* Mn₂FeGe (P4/mmm), Cd incorporated on the Mn sublattice (Cd_Mn), 1 of 16 replaced: PBEsol D(E) averaged from about 0.4 eV below to about 0.4 eV above E_F 0.759 states/eV per atom, spin polarization near the Fermi level 5.22 %, M_tot per cell 45.63 μ_B, largest local magnetic moment (spin contribution) 2.294 μ_B
* Zr₆SiSb₂ (P31m), Ta incorporated on the Zr sublattice (Ta_Zr) (12-fold site), 1 of 18 replaced: HSE06 D(E) averaged from about 0.4 eV below to about 0.4 eV above E_F 0.494 states/eV per atom
* Ba₂Sr₃InGa₅ (P-6m2), neutral Ba vacancy (V_Ba), 33 atoms per supercell: r²SCAN+SOC D(E) averaged from about 0.4 eV below to about 0.4 eV above E_F 0.614 states/eV per atom
* Ba₇BiSb₂O₂ (I4/mmm), neutral Ba vacancy (V_Ba) (site 2 of 3), 24 atoms per supercell: r2SCAN D(E) averaged from about 0.4 eV below to about 0.4 eV above E_F 0.021 states/eV per atom
* RuWO₅ (Amm2), S incorporated on the O sublattice (S_O) (next to 2 Ru and 1 W), 1 of 20 replaced: r²SCAN+rVV10 (remark: doubtful: the cells may differ in a second way, such as a distortion that only some of them made, so their differences needn't come from the stated change) D(E) averaged from about 0.4 eV below to about 0.4 eV above E_F 0.216 states/eV per atom
* RhNiAl₂ (P4/mmm), neutral Rh-on-Al antisite defect (Rh_Al) (site 1 of 2), 24 atoms per supercell: LDA (remark: doubtful: the average over energy may be far from the value at the Fermi level itself, and can even change the other way) D(E) averaged from about 0.4 eV below to about 0.4 eV above E_F 0.515 states/eV per atom
* Zr2PdZn2 (P4/mbm), neutral Zn-on-Pd antisite, 30-atom cell: r²SCAN+SOC D(E) averaged from about 0.4 eV below to about 0.4 eV above E_F 0.692 states/eV per atom
* Zr5TiBSb2 (Amm2): PBEsol D(E) averaged from about 0.4 eV below to about 0.4 eV above E_F 0.530 states/eV per atom, mixing energy relative to Ti₆BSb₂ and Zr₆BSb₂ in the P-62m structure -6.237 meV atom⁻¹
* Ti2In (I4/mmm), Zr substituting for Ti, 1 in 18: mBEEF D(E) averaged from about 0.4 eV below to about 0.4 eV above E_F 0.829 states/eV per atom
* LaAl₃Ge₂ (P6₃/mmc): r2SCAN (remark: doubtful) D(E) averaged from about 0.4 eV below to about 0.4 eV above E_F 0.416 states/eV per atom
* D019 Ti₃In (P6₃/mmc), As incorporated on the In sublattice (As_In), with 16.7% arsenic: rSCAN D(E) averaged from about 0.4 eV below to about 0.4 eV above E_F 1.060 states/eV per atom
* TaSn₂S₄Se₂ (C2/m), neutral Se self-interstitial (Seᵢ), 27 atoms per supercell: vdW-DF D(E) averaged from about 0.4 eV below to about 0.4 eV above E_F 0.264 states/eV per atom